PBE0-D3(BJ)//ωB97X-D3(BJ) run on gaseous TiF4(OH2), name: aquatetrafluorotitanium (remark: not checked against measurements; DFT may falsely share the charge between the ion's pieces) finished: first adiabatic ionization energy (cation fragmented but still loosely held together) = 11.62 eV